First-principles data

compound	case	theory	remark	result
pristine RuAl(110)	C atom (bonded to N and 3 C) of intact adsorbed tBuNH2, adsorbed at a surface density of 1.00 × 10¹⁴ per cm²	r2SCAN on r2SCAN+rVV10 geometries	-	Q_Bader of C (ground state) 0.35 e
removal of one oxygen atom from an isolated CrO2 molecule to leave CrO	-	B2GP-PLYP-D3(BJ)//ωB97X-D3(BJ)	not checked against measurements; the double hybrid and the other functionals disagree; spin-contaminated	0 K bond dissociation energy 6.05 eV